At the PBEsol+SOC level, KSnH (P2₁/m) shows an orientationally averaged effective hole mass (harmonic average) of 0.261 m_e, a GH of 9.68 GPa, a Young's modulus (Voigt–Reuss–Hill average) of 24.07 GPa, a Poisson's ratio (Hill) of 0.243 and a polycrystalline longitudinal sound velocity of 2.935 km s⁻¹.

According to r2SCAN+D3(BJ)-ATM, ordered In₀.₅GaAl₀.₅O₃ (R3̄) has an orientationally averaged effective hole mass (harmonic average) of 1.870 m_e.